{"formula": "a-Ga-Zn-O (cation ratio Ga:Zn = 1:5)", "case": "O atom (neighbours Zn at 1.91 Å (which has 4 O), Zn at 1.95 Å (4 O), Zn at 2.00 Å (4 O), Ga at 2.08 Å (5 O)), defect-free, quenched sample 1", "xc": "LAK ΔSCF on r2SCAN geometries", "remark": "not checked against measurements; a learned potential made the glass", "O 1s core-level shift (CLS) from the mean O binding energy in the pristine film [eV]": -0.29}
{"formula": "clean (100) surface of silicon with p(2×2) ordering of buckled dimers", "case": "O atom (bonded to C and Si; one of 3 alike) of intact adsorbed Si(OEt)4, coverage 0.85 per nm²", "xc": "PBEsol ΔSCF on r2SCAN+rVV10 geometries", "remark": "not checked against measurements; at best metastable, as a reacted form is lower", "O 1s binding energy shift vs. O bound to C and Si in gaseous Si(OEt)4 [eV]": 0.44}
{"formula": "amorphous phase of InGaZnO4 (270 K/ps quench)", "case": "O atom (neighbours Zn at 1.92 Å (which has 5 O), Zn at 1.97 Å (4 O), In at 2.02 Å (5 O); 3.97 Å from the defect) at an O vacancy holding one H (charge -1; as H on metal; the missing O was bonded to 1 In, 1 Ga and 1 Zn; nearest metals Zn at 1.5 Å, Ga at 2.0 Å, In at 2.8 Å, In at 3.2 Å and Ga at 3.3 Å)", "xc": "r2SCAN ΔSCF", "remark": "not checked against measurements; a learned potential made the glass; it may ionize in a larger cell; metals trap two of the electrons, and in HSE06 such forms are almost never as stable as charge +1; without the cell's charged background, about 0.2 eV higher per unit of positive charge", "O 1s core-level shift (CLS) from the mean O binding energy in the pristine film [eV]": -0.68}
{"formula": "TMS-functionalized α-cristobalite SiO2(101) with 2.4 O-TMS and 2.4 OH per nm²", "case": "O atom (in O2; bonded to O, and to C of the surface; accepting an H bond from O) of reacted O2 (turned into CH3O2 (with CH3 from the slab, on Si)), coverage 0.61 per nm²", "xc": "r2SCAN ΔSCF on r2SCAN+rVV10 geometries", "remark": "not checked against measurements; one of several forms of this termination; other products may be lower; less sure, as electrons probably drifted into a level that the hole pulls down", "O 1s binding energy shift relative to O bonded to 2 H in gas-phase H2O [eV]": -0.90, "O 1s core-level shift minus its initial-state part, relative to O bonded to 2 H in gas-phase H2O [eV]": -3.01}
{"formula": "a-In-Ga-O (cation ratio In:Ga = 1:2)", "case": "O atom (of a hydroxyl; neighbours Ga at 1.95 Å (which has 5 O), In at 2.29 Å (5 O); H at 0.972 Å; 0.97 Å from the defect) at interstitial H (charge -1; as a hydroxyl; nearest metals Ga at 2.4 Å, In at 2.5 Å, In at 2.8 Å, Ga at 2.9 Å and Ga at 3.0 Å)", "xc": "r2SCAN ΔSCF", "remark": "a learned potential made the glass; it may ionize in a larger cell; metals trap two of the electrons, and in HSE06 such forms are almost never as stable as charge +1; without the cell's charged background, about 0.2 eV higher per unit of positive charge", "O 1s core-level shift (CLS) from the mean O binding energy in the pristine film [eV]": 1.15}
{"formula": "HfO2/nitrided-SiO2 gate stack on Si(001)", "case": "O atom (bonded to 2 Si at 1.65 to 1.69 Å with an angle of 153°; 2.8 Å from the defect's centre; 1.0 Å into the amorphous SiO2 from the Si/SiO2 interface at the channel's upper face) at a Si dangling bond (backed by three Si) (charge +1; 1.3 Å into the Si from the Si/SiO2 interface at the channel's upper face) in a stack", "xc": "HSE06 ΔSCF", "remark": "atoms' shifts narrowly missed their lab check; one small model of the interface", "O 1s XPS chemical shift from the mean line inside the amorphous SiO2 on the top face of the channel in the defect-free stack [eV]": -0.27}
{"formula": "W(110)/monoclinic HfO2(010)/W(110) with an excess of 5.6 O atoms nm⁻²", "case": "O atom (bonded to 1 Hf at 2.01 Å and 2 W at 2.02 to 2.09 Å; 2.6 Å from the defect's centre; 1.6 Å into the monoclinic HfO2(010) from the electrode's outer plane) at interstitial N (1.7 Å into the monoclinic HfO2(010) from the electrode's outer plane) in a stack", "xc": "r2SCAN ΔSCF", "remark": "atoms' shifts narrowly missed their lab check; one small model of the interface; atoms move off their sites", "O 1s chemical shift relative to the same atom in the absence of the defect [eV]": -0.59}
{"formula": "hydroxylated m-HfO2(-111) with terminal and bridging OH coverages of 2.3 and 2.3 nm⁻²", "case": "O atom (in H2HfO2; bonded to H and Hf, and to Hf of the surface) of the adsorbed product of the step O-H* + O-Hf(OH)3* → (O)2Hf(OH)2* + H2O (earlier: HfCl4 binds at O-H and loses Cl as HCl, then H2O replaces the grafted group's Cl with OH, releasing HCl (three times)), coverage 0.76 per nm²", "xc": "r2SCAN ΔSCF on r2SCAN+rVV10 geometries", "remark": "not checked against measurements; the product may have lower forms", "O 1s binding energy shift relative to O bonded to 2 H in gas-phase H2O [eV]": -2.55, "initial-state contribution to the O 1s core-level shift relative to O bonded to 2 H in gas-phase H2O [eV]": 0.70, "O 1s core-level shift minus its initial-state part, relative to O bonded to 2 H in gas-phase H2O [eV]": -3.25}
{"formula": "a-SiO2 on a-InGaZnO4 (model 2)", "case": "O atom (bonded to 1 Ga at 1.89 Å, 2 Zn at 1.91 to 2.20 Å and 1 In at 2.09 Å; 2.9 Å into the amorphous InGaZnO4 from the interface) in a stack", "xc": "r2SCAN ΔSCF on HSE06 geometries", "remark": "atoms' shifts narrowly missed their lab check; one small model of the interface", "O 1s XPS peak shift towards higher binding energy from the average position inside the amorphous InGaZnO4 [eV]": 0.01}
{"formula": "monoclinic gallium sesquioxide", "case": "substitutional Si impurity at the Ga site, charge +1, on the Ga site with 4 O at 1.84 to 1.87 Å, atom: O with 1 Si at 1.66 Å and 1 Ga at 2.07 Å, 1.7 Å from the defect", "xc": "HSE06 ΔSCF on r2SCAN geometries", "remark": "such values missed their lab check", "O 1s core-level shift relative to the same site in the perfect crystal [eV]": 0.70, "O 1s core-level binding energy shift relative to the average over O sites in the perfect crystal [eV]": 0.80}
{"formula": "β-Si3N4(0001) with 6.0 F and 6.0 NH per nm²", "case": "O atom (in C4H12HfO4; bonded to C and Hf; accepting an H bond from N) of reacted Hf(OMe)4 (turned into C4H12FHfO4 (with F from the slab, on Si)), coverage 0.67 per nm²", "xc": "HSE06 ΔSCF on r2SCAN+rVV10 geometries", "remark": "not checked against measurements; other products may be lower", "binding-energy shift ΔEb of the O 1s photoemission peak, with O attached to C and Hf in gaseous hafnium(IV) methoxide as the reference [eV]": -0.36}
{"formula": "monoclinic HfO2(001) on amorphous SiO2", "case": "O atom (bonded to 3 Hf at 2.02 to 2.18 Å; 2.5 Å from the defect's centre; 3.2 Å into the monoclinic HfO2 from the interface) at an O vacancy (charge 0; 1.8 Å into the monoclinic HfO2 from the interface) in a stack", "xc": "HSE06 ΔSCF", "remark": "atoms' shifts narrowly missed their lab check; one small model of the interface", "O 1s chemical shift relative to the same atom in the absence of the defect [eV]": 0.09}